Calculated properties

| Crystal | Space group | System | Theory | Mean atomic volume [Å3/atom] |
|---|---|---|---|---|
| triclinic Zn4Sn3GeN8 | P1 | at 10 GPa | PET-OMat-S+D3(BJ) (machine-learned potential) | 12 |